Computed values

According to HSE, the P-P pair (P_Si–P_C) in 4H-SiC (P6_3mc, #186) (most stable configuration of each charge state) (remark: the pair may not be bound; not checked against measurements) has a thermodynamic transition level ε(+2/0) relative to the valence band maximum at a hydrostatic volumetric strain of -1.5% of 2.480 eV, a thermodynamic transition level ε(+2/0) relative to the valence band maximum at a hydrostatic volumetric strain of +1.5% of 2.445 eV, a (+2/0) charge transition level above the VBM at -2% biaxial strain in the (001) plane of 2.422 eV, a (+2/0) charge transition level above the VBM at +2% biaxial strain in the (001) plane of 2.301 eV, a CTL (+2/0) from the valence band edge at -1% strain, [100] uniaxial loading, most favourable orientation of 2.388 eV and a CTL (+2/0) from the valence band edge at +1% strain, [100] uniaxial loading, most favourable orientation of 2.407 eV.
According to HSE, C on O's site next to interstitial H in bixbyite In2O3 (Ia-3) (in its lowest form at each charge) (remark: not checked against measurements) has a thermodynamic transition level ε(+1/-1) relative to the valence band maximum at a hydrostatic volumetric strain of -1.5% of 2.453 eV, a thermodynamic transition level ε(+1/-1) relative to the valence band maximum at a hydrostatic volumetric strain of +1.5% of 2.474 eV, a charge transition level ε(+1/-1) relative to the VBM at -2% biaxial strain in the (001) plane, most favorable defect orientation of 2.589 eV, a CTL (+1/-1) from the valence band edge at -1% strain, [110] uniaxial loading, most favourable orientation of 2.489 eV and a CTL (+1/-1) from the valence band edge at +1% strain, [110] uniaxial loading, most favourable orientation of 2.503 eV.
At the HSE level, C on O's site next to interstitial H in β-Ga2O3 (C2/m) (in its lowest form at each charge) (remark: its two charges lie on unlike sites or axes; not checked against measurements) shows a thermodynamic transition level ε(+1/-1) relative to the valence band maximum at a hydrostatic volumetric strain of -1.5% of 2.627 eV, a thermodynamic transition level ε(+1/-1) relative to the valence band maximum at a hydrostatic volumetric strain of +1.5% of 2.629 eV, a (+1/-1) charge transition level above the VBM at +2% biaxial strain in the (001) plane of 2.701 eV, an ε(+1/-1) − E_VBM under [100] uniaxial stress at -1% strain of 2.587 eV and an ε(+1/-1) − E_VBM under [100] uniaxial stress at +1% strain of 2.664 eV.
At the HSE level, the vacancy-vacancy pair (V_O–V_O) in sapphire (Al2O3) (most stable configuration of each charge state) (remark: the supercell may bias an open shell's anisotropy; not checked against measurements) shows a thermodynamic transition level ε(+2/+1) relative to the valence band maximum at a hydrostatic volumetric strain of -1.5% of 3.671 eV, a thermodynamic transition level ε(+2/+1) relative to the valence band maximum at a hydrostatic volumetric strain of +1.5% of 3.823 eV, a (+2/+1) charge transition level above the VBM at -2% biaxial strain in the (001) plane of 3.527 eV, a (+2/+1) charge transition level above the VBM at +2% biaxial strain in the (001) plane of 3.772 eV, a CTL (+2/+1) from the valence band edge at -1% strain, [100] uniaxial loading, most favourable orientation of 3.714 eV and a CTL (+2/+1) from the valence band edge at +1% strain, [100] uniaxial loading, most favourable orientation of 3.766 eV.
At the HSE level, vanadium on the Si site in β-Si3N4 (most stable configuration of each charge state) (remark: the supercell may bias an open shell's anisotropy; not checked against measurements) shows a thermodynamic transition level ε(0/-1) relative to the valence band maximum at a hydrostatic volumetric strain of -1.5% of 2.786 eV, a thermodynamic transition level ε(0/-1) relative to the valence band maximum at a hydrostatic volumetric strain of +1.5% of 2.649 eV, a (0/-1) charge transition level above the VBM at -2% biaxial strain in the (001) plane of 2.826 eV, a (0/-1) charge transition level above the VBM at +2% biaxial strain in the (001) plane of 2.589 eV, a CTL (0/-1) from the valence band edge at -1% strain, [100] uniaxial loading, most favourable orientation of 2.715 eV and a CTL (0/-1) from the valence band edge at +1% strain, [100] uniaxial loading, most favourable orientation of 2.667 eV.
According to HSE, Cu on the Hf site (Cu_Hf) in monoclinic ZrHfO4 (Pc, #7) (ordered phase of the alloy, minimum-energy defect configuration at each q) (remark: the supercell may bias an open shell's anisotropy; not checked against measurements) has a thermodynamic transition level ε(-1/-2) relative to the valence band maximum at a hydrostatic volumetric strain of -1.5% of 1.480 eV, a thermodynamic transition level ε(-1/-2) relative to the valence band maximum at a hydrostatic volumetric strain of +1.5% of 1.371 eV, a (-1/-2) charge transition level above the VBM at -2% biaxial strain in the (001) plane of 1.445 eV, a (-1/-2) charge transition level above the VBM at +2% biaxial strain in the (001) plane of 1.404 eV, an ε(-1/-2) − E_VBM under [100] uniaxial stress at -1% strain of 1.409 eV and an ε(-1/-2) − E_VBM under [100] uniaxial stress at +1% strain of 1.440 eV.
At the HSE level, Os on Si's site in alpha-quartz SiO2 (P3221) (in its lowest form at each charge) (remark: the spin is unsure; the supercell may bias an open shell's anisotropy; not checked against measurements) shows a thermodynamic transition level ε(+1/0) relative to the valence band maximum at a hydrostatic volumetric strain of -1.5% of 3.141 eV, a thermodynamic transition level ε(+1/0) relative to the valence band maximum at a hydrostatic volumetric strain of +1.5% of 3.120 eV, a (+1/0) charge transition level above the VBM at -2% biaxial strain in the (001) plane of 3.171 eV, a (+1/0) charge transition level above the VBM at +2% biaxial strain in the (001) plane of 3.073 eV, a CTL (+1/0) from the valence band edge at -1% strain, [100] uniaxial loading, most favourable orientation of 3.125 eV and a CTL (+1/0) from the valence band edge at +1% strain, [100] uniaxial loading, most favourable orientation of 3.117 eV.
At the HSE level, the N-F pair (N_O–F_O) in monoclinic ZnGaInO4 (P2/m, #10) (cation-ordered structure, lowest-energy configuration for each charge state) (remark: the pair may not be bound; the supercell may bias an open shell's anisotropy; its two charges lie on unlike sites or axes; not checked against measurements) shows a thermodynamic transition level ε(+3/+1) relative to the valence band maximum at a hydrostatic volumetric strain of -1.5% of 0.436 eV, a thermodynamic transition level ε(+3/+1) relative to the valence band maximum at a hydrostatic volumetric strain of +1.5% of 0.632 eV, a (+3/+1) charge transition level above the VBM at -2% biaxial strain in the (001) plane of 0.601 eV, a (+3/+1) charge transition level above the VBM at +2% biaxial strain in the (001) plane of 0.517 eV, an ε(+3/+1) − E_VBM under [100] uniaxial stress at -1% strain of 0.531 eV and an ε(+3/+1) − E_VBM under [100] uniaxial stress at +1% strain of 0.541 eV.